| compound | space group | case | functional | remark | result |
|---|---|---|---|---|---|
| Sr2Pt2Pd2P3 | I-4m2 | (100) surface, 6.3 Å film | DFT-HSE06 | - | WF 4.03 eV |
| Zr₃O | P6₃22, #182 | Cr at the Zr position, 1 in 18 | DFT-PBEsol | - | energy of substitution 2.02 eV |
| MnAg₆Pt₂ | Immm, #71 | - | DFT-PBEsol | - | DOS within ~0.4 eV of E_F 0.308 states/eV per atom; spin polarisation near the Fermi level -4.84 %; largest local spin magnetic moment μ_spin 3.984 μB; ΔE_mix vs. I4/mmm MnPt₈ and I4/mmm MnAg₈ 5.767 meV/atom |
| Rb₄OBr₂(100) slab | I4/mmm, #139 | 8.1 Å film | LAK | doubtful: it includes the strain energy of another functional's geometry | surface formation energy 0.20 J/m² |
| AgCu₂SbTe₄ | I4̄2m, #121 | neutral Sb monovacancy, 40-atom cell, from the pure elements | DFT-HSE06 | doubtful: it includes the strain energy of another functional's geometry | defect formation enthalpy ΔH_f 2.96 eV |
| Zr₃RhGa₅(101̄0) slab | P6̄2m, #189 | 17.2 Å film | HISS | - | WF 3.63 eV |
| ScPtCu | I4mm, #107 | - | DFT-PBEsol | - | DOS within ~0.2 eV of E_F 0.528 states/eV per atom; average Fermi velocity 4.339 10⁵ m/s; modulus of rigidity (Hill average) 38.00 GPa; E_VRH 104.8 GPa; stiffness matrix element C11 157.5 GPa; stiffness matrix element C12 146.0 GPa |
| Ru4PdSi5 | P4/mmm | (110) surface, 8.3 Å film | DFT-PBEsol | - | WF 4.97 eV |
| monoclinic GdNbO₄ | - | - | r²SCAN+SOC | - | largest local spin magnetic moment μ_spin 6.698 μB; maximum absolute local orbital moment 0.007 μB |
| NiAu₂Zn₂ | C2/m, #12 | - | DFT-PBEsol | - | formation energy per atom -0.15 eV per atom |
| layered hexagonal MgMoN₂ | - | As at the Mg position, 1 in 8 | TM | - | calculated maximum bandgap in the neighbourhood of the Fermi energy 0.880 eV; calculated HOMO-LUMO energy gap ΔE_HL 0.000 eV |
| TiS₂ | C2/m, #12 | two-dimensional crystal, 1 layer | HSE06+D3(BJ) | doubtful: this k-mesh is coarse for a metal | conduction band minimum below the vacuum level 5.51 eV |
| Rb₄Au₂O | C2/m, #12 | - | DFT-HSE06 | - | atomic volume 34.8 Å³/atom |
| PbCd₂Se₃(010) slab | C2/c, #15 | 18.5 Å film | HSE12 | - | calculated energy band gap 1.21 eV |
| Fe5Sn3 | Cmmm | - | SevenNet-l3i5 (machine-learned potential) | doubtful: it relaxed to a cell whose proportions differ from the given one's by over 8% | atomic volume 15.1 Å³/atom |
| SrNi₄Ga₂(101) slab | I4/mcm, #140 | 7.9 Å film | DFT-HSE06 | doubtful: it includes the strain energy of another functional's geometry | surface formation energy 1.22 J/m² |